Calculated properties

formula	symmetry	case	theory	remark	result
C₁₀H₄N₂S₂	P1̄	at p = 2 GPa	rVV10	without LO-TO splitting	maximum zone-center phonon frequency (no LO-TO splitting) 3153 cm^-1
CdInAsS	R3m	-	DFT-PBEsol	-	bulk modulus B0 58 GPa
Pd₂Au₃In₂	C2/m	-	DFT-HSE06	-	bulk modulus B0 128 GPa
Sc₂VAsO₈	Amm2	+2.25% equibiaxial strain in (001)	rMS-RPBEl	-	calculated smallest valence-to-conduction band gap at the same k-point 3.592 eV
Mg3SnPb2As3Sb3	Cm	on the lattice of Cd3SnPb2As3Sb3	PET-MAD-S 1.6 (machine-learned potential)	-	Hill shear modulus 14.95 GPa; VRH Young's modulus 39.28 GPa; νH 0.313; polycrystalline longitudinal elastic wave velocity vl 3.281 km s⁻¹; isotropic aggregate VS 1.710 km s⁻¹; θD from the mean sound velocity 178.8 K
CoNiRu₆	Cmmm	-	DFT-HSE06	doubtful: it includes the strain energy of another functional's geometry	ΔHf 0.30 eV atom⁻¹
C₄H₂₀B₄Cl₂N₂O₆	P1̄	-	DD-RSH-CAM	-	calculated smallest valence-to-conduction band gap at the same k-point 8.330 eV
Ru2AgCu5	P3m1	-1.5% uniaxial strain along [0001]	PET-OMat-S (machine-learned potential)	-	E(ε) − E(0) 1.999 meV/atom; longitudinal stress in uniaxial tension (+) or compression (−) -3.225 GPa